Calculated properties

* hexagonal Mg3Ir2CuIn3 [P-62m, hexagonal], substitutional Ca on the Mg site (Ca_Mg), 1 of 9 replaced: DFT (LDA) density of states within about 0.4 eV of the Fermi level 0.418 states/eV per atom
* L12 Au3Cu, substitutional Cd on the Cu site (Cd_Cu), 1 of 8 replaced: DFT (PBEsol) density of states within about 0.4 eV of the Fermi level 0.303 states/eV per atom
* cubic Pd5Cu5B2 [F-43m, cubic]: DFT (PBEsol) density of states within about 0.4 eV of the Fermi level 0.318 states/eV per atom
* tetragonal Ni6In2C [P4/mmm, tetragonal], neutral Ni vacancy (V_Ni) (13-fold site), calculated in a cell of 36 atoms: DFT (r2SCAN) density of states within about 0.4 eV of the Fermi level 0.619 states/eV per atom
* orthorhombic AuSn(001) [Pnma, orthorhombic], 11.1-Å-thick slab: HSEsol density of states within about 0.4 eV of the Fermi level 0.410 states/eV per atom
* cubic DyCu4In [F-43m, cubic]: DFT (r2SCAN) density of states within about 0.4 eV of the Fermi level 0.870 states/eV per atom, spin polarisation near the Fermi level -77.43 %, largest spin moment on one atom 4.842 μB
* orthorhombic VRuCoPt [Pmmm, orthorhombic]: DFT (PBEsol) density of states within about 0.4 eV of the Fermi level 0.833 states/eV per atom
* tetragonal CaMg2Au2 [I4/mmm, tetragonal], substitutional Cd on the Mg site (Cd_Mg), 1 of 10 replaced: r²SCAN+SOC density of states within about 0.4 eV of the Fermi level 0.407 states/eV per atom
* monoclinic HfZr3N4 [C2/m, monoclinic], substitutional C on the N site (C_N) (next to 1 Hf and 5 Zr), 25% C doping: DFT (r2SCAN) density of states within about 0.4 eV of the Fermi level 0.276 states/eV per atom
* hexagonal TaW3N4 [P-6m2, hexagonal], substitutional O on the N site (O_N) (next to 3 Ta and 3 W), 1 of 16 replaced: r²SCAN+rVV10 (remark: doubtful: the cells may differ in a second way, such as a distortion that only some of them made, so their differences needn't come from the stated change) density of states within about 0.4 eV of the Fermi level 0.378 states/eV per atom
* B2 YRh [Pm-3m]: DFT (LDA) density of states within about 0.4 eV of the Fermi level 0.481 states/eV per atom
* monoclinic ScZr2Au6 [C2/m, monoclinic]: r²SCAN+SOC density of states within about 0.4 eV of the Fermi level 0.401 states/eV per atom
* BaYCu2Ge2 [P-3m1], La substituting for Ba, 1 in 4: DFT (r2SCAN) density of states within about 0.4 eV of the Fermi level 0.457 states/eV per atom
* rhombohedral HfZrAsP [R3m, rhombohedral]: MS0 density of states within about 0.4 eV of the Fermi level 0.193 states/eV per atom
* tetragonal SrCaRu2Ge2 [P4mm, tetragonal], neutral Ca antisite on the Sr site (Ca_Sr), calculated in a cell of 24 atoms: optB88-vdW density of states within about 0.4 eV of the Fermi level 0.426 states/eV per atom
* tetragonal Pt2CuAl [P4/mmm, tetragonal], substitutional Ta on the Al site (Ta_Al), 1 of 8 replaced: hybrid DFT (HSE06) density of states within about 0.4 eV of the Fermi level 0.196 states/eV per atom
* ReNi4 [I4/m]: r²SCAN+rVV10 density of states within about 0.4 eV of the Fermi level 0.800 states/eV per atom
* Y4Rh3Au [P4/mmm], Hf substituting for Y (13-fold site), 1 in 16: DFT (PBEsol) density of states within about 0.4 eV of the Fermi level 0.561 states/eV per atom
* tetragonal Ta2Co [I4/mcm, tetragonal], substitutional Sb on the Ta site (Sb_Ta), 1 of 16 replaced: DFT (PBEsol) density of states within about 0.4 eV of the Fermi level 0.928 states/eV per atom
* cubic ZrPtIn [F-43m, cubic], substitutional Co on the Pt site (Co_Pt), 1 of 8 replaced: DFT (PBEsol) (remark: doubtful: the average over energy may be far from the value at the Fermi level itself, and can even change the other way) density of states within about 0.4 eV of the Fermi level 1.222 states/eV per atom
* orthorhombic La4SbSe2S [Imma, orthorhombic], neutral Sb antisite on the S site (Sb_S), calculated in a cell of 32 atoms: hybrid DFT (HSE06) density of states within about 0.4 eV of the Fermi level 0.402 states/eV per atom
* tetragonal V2PdAu5 [I4/mmm, tetragonal]: HSEsol density of states within about 0.4 eV of the Fermi level 0.385 states/eV per atom, spin polarisation near the Fermi level 33.10 %, largest spin moment on one atom 2.677 μB
* monoclinic MoPt4Ni3 [C2/m, monoclinic], substitutional Cu on the Ni site (Cu_Ni) (next to 4 Mo and 8 Pt), 1 of 12 replaced: DFT (r2SCAN) density of states within about 0.4 eV of the Fermi level 0.992 states/eV per atom, spin polarisation near the Fermi level -26.82 %, net spin moment of the cell 12.95 μB, largest spin moment on one atom 1.031 μB
* tetragonal Ti5Te4 [I4/m, tetragonal], substitutional Zr on the Ti site (Zr_Ti) (7-fold site), 1 of 15 replaced: HSE12 density of states within about 0.4 eV of the Fermi level 0.520 states/eV per atom